Simulation summary

H2O adsorbed on Ir(211) precovered with 12.8 F per nm², 1.09 nm² cell / rev-vdW-DF2 (remark: the layer rearranges into a higher form than its reference, and a lower one may exist) / closest O(ads)–Ir(surf) contact 2.12 angstrom / d_max(O-H) within the adsorbate 1.01 angstrom